Simulation summary

crystal & space group & functional & remark & result \\
\hline
PaSc$_3$Na$_4$Se$_8$ & R$\bar{3}$m & r2SCAN & - & states at Fermi level with spin-orbit coupling 0.65 per eV per atom \\
NbV2Sb & P42/mmc & r2SCAN & - & nearest neighbours (V–V) 2.48 Å; nearest neighbours (Nb–Nb) 2.57 Å; nearest neighbours (V–Sb) 2.82 Å \\
Pr2Co5B2 & Cmcm & r2SCAN & - & net moment without 4f moments 0.00 μB per formula unit \\
TlSrRb$_2$Sb$_2$ & Pmc2$_1$ & r²SCAN+rVV10 & - & mean Bader basin volume (Rb) 30.3 Å³; mean Bader basin volume (Sr) 22.5 Å³; mean Bader basin volume (Tl) 32.8 Å³; mean Bader basin volume (Sb) 52.3 Å³ \\
BeLiNaF$_4$ & Pnma & r2SCAN & - & mean Bader charge (Na) 0.91 e; mean Bader charge (Li) 0.92 e; mean Bader charge (Be) 1.78 e; mean Bader charge (F) -0.90 e \\
Pt$_2$CoFe$_5$ & I4/mmm & r2SCAN & - & net magnetic moment 2.2 μB/atom \\
CaP$_2$O$_6$ & Cc & r2SCAN & - & elastic constant (C11) 92.2 GPa; elastic constant (C12) 48.2 GPa; elastic constant (C13) 51.7 GPa; elastic constant (C22) 90.0 GPa; elastic constant (C23) 39.3 GPa; elastic constant (C33) 107 GPa \\
tapiolite-(Mn) (Ta$_2$MnO$_6$) & - & r²SCAN+U & - & electron density of states mass 2.4 m_e; effective density of conduction states at 300 K 9.5e+19 per cm³; distance to the next conduction band of its spin 0.05 eV; hole mass 4.6 m_e; hole density of states mass 3.6 m_e; effective density of valence states at 300 K 1.7e+20 per cm³ \\
Co3Ir2 & C2/m & r2SCAN & metallic, and in good metals electrons carry most of the heat & bulk over shear modulus 2.08; longitudinal sound speed 4.85 km/s; transverse sound speed 2.63 km/s; mean sound speed 2.93 km/s; Debye temperature 376 K; minimum lattice thermal conductivity 1.0 W/(m K) \\
InPd$_6$Cr & P4/mmm & r2SCAN & - & elastic constant (C11) 196 GPa; elastic constant (C12) 147 GPa; elastic constant (C13) 147 GPa; elastic constant (C33) 195 GPa; elastic constant (C44) 77.3 GPa; elastic constant (C66) 79.7 GPa \\
NbFePt6 & P4/mmm & r2SCAN & - & bulk modulus 256 GPa \\
Sr3SiO5 & I4/mcm & r²SCAN shifted to the HSE06 gap & - & onset of direct absorption at 1 per μm 5.83 eV; calculated onset above band gap 0.27 eV; onset of direct absorption at 10 per μm 6.81 eV; direct absorption at 589 nm 0.00 per μm; efficiency of an ideal solar cell 0.5 μm thick by direct absorption 0.0 % \\
Y3ZnTe & C2/m & r²SCAN+rVV10 & - & nearest neighbours (Zn–Zn) 2.57 Å; nearest neighbours (Y–Zn) 2.98 Å; nearest neighbours (Y–Y) 3.04 Å; nearest neighbours (Y–Te) 3.08 Å \\
Mg$_3$Fe$_3$As$_4$O$_{16}$ & P2$_1$/c & r²SCAN+U & - & calculated band gap 2.2 eV \\
CuRu$_2$Sc$_3$ & Cmmm & r2SCAN & - & states at the Fermi level per eV per atom of its element (Sc 3d) 0.38; states at the Fermi level per eV per atom of its element (Ru 4d) 0.24; states at the Fermi level per eV per atom of its element (Cu 3d) 0.11 \\
Cu2Mo3Se4 & P-1 & r2SCAN & - & colour CIELAB (L*) 72; colour CIELAB (a*) -2; colour CIELAB (b*) -1; colour CIELAB (C*) 2 \\